We ran HSE06 on a sheet of MoS₂ (uniaxial Δa/a0 = -1.5%, with a the shortest lattice vector) and found that its calculated minimum direct energy gap is 2.239 eV.
When TiSi₅C₆ (P3m1, trigonal) is calculated with SCAN (remark: doubtful: it includes the strain energy of another functional's geometry), the formation energy per atom is -0.3 eV/atom.